DFT results

compound	symmetry	case	theory	remark	vertical distance of oxygen above the slab's uppermost atom [angstrom]	shortest O–Al adsorbate–substrate distance [angstrom]
Al2Cu	I4/mcm, #140	freestanding 1.1-nm-thick (100)-oriented thin film, 11 atomic layers, Al termination on both faces, as-cut d12 = 1.09 Å to the subsurface Al layer, ordered O overlayer on the top face, coverage 3.5 atoms nm⁻²	r2SCAN meta-GGA	partly reconstructed from the ideal cut	-0.35	1.83